Computed values

Formula; Space group; Theory; Remark; Result
orthorhombic CuMgO2H2F2; Fdd2, orthorhombic; r2SCAN+rVV10; -; "largest atom-resolved magnetic moment 0.66 Bohr magnetons; magnetic polarization J 0.00 T; ferromagnetic stabilization energy relative to the lowest competing magnetic order -13.2 meV per magnetic atom"
hexagonal MnYbB4; P6/mmm, hexagonal; DFT (r2SCAN); -; "largest atom-resolved magnetic moment 2.79 Bohr magnetons; magnetic polarization J 0.56 T; spin polarization ratio at the Fermi energy (absolute value) 16 %; ferromagnetic stabilization energy relative to the lowest competing magnetic order 10 meV per magnetic atom"
triclinic FeCoF6; P-1, triclinic; r2SCAN+U; -; "largest atom-resolved magnetic moment 4.05 Bohr magnetons; magnetic polarization J 0.00 T; ferromagnetic stabilization energy relative to the lowest competing magnetic order -184 meV per magnetic atom"
trigonal ReMnNdO6; P312, trigonal; r2SCAN+U; 4f moments left out; "largest atom-resolved magnetic moment 4.09 Bohr magnetons; magnetic polarization J 0.48 T; ferromagnetic stabilization energy relative to the lowest competing magnetic order 1 meV per magnetic atom"
RbVF3; R-3m; r2SCAN+rVV10; -; "largest atom-resolved magnetic moment 2.16 Bohr magnetons; magnetic polarization J 0.00 T; ferromagnetic stabilization energy relative to the lowest competing magnetic order -160.5 meV per magnetic atom"
monoclinic MgGdBC2; C2/m, monoclinic; DFT (r2SCAN); -; "largest atom-resolved magnetic moment 6.90 Bohr magnetons; magnetic polarization J 1.16 T; ferromagnetic stabilization energy relative to the lowest competing magnetic order 0.0 meV per magnetic atom"
monoclinic OsCrLa2O6; P21/c, monoclinic; DFT (r2SCAN); -; "largest atom-resolved magnetic moment 2.35 Bohr magnetons; magnetic polarization J 0.19 T; ferromagnetic stabilization energy relative to the lowest competing magnetic order -28 meV per magnetic atom"
rhombohedral Mn3Na2Cl8; R-3m, rhombohedral; hybrid DFT (HSE06); -; "largest atom-resolved magnetic moment 4.51 Bohr magnetons; magnetic polarization J 0.18 T; ferromagnetic stabilization energy relative to the lowest competing magnetic order -1 meV per magnetic atom"